Computed values

When the (001) facet of Fe5LaP3 (Pnma, no. 62) is calculated with DFT (r2SCAN), the WF is 3.81 eV.

We ran DFT (r2SCAN) on Nb2NiAl3 (P63/mmc) and found that its crystal density is 6.09 g/cm³, its energy above the convex hull of competing phases is -85 meV/atom, its cohesive energy Ec is 5.29 eV atom⁻¹ and its DOS at the Fermi level is 0.27 per eV per atom.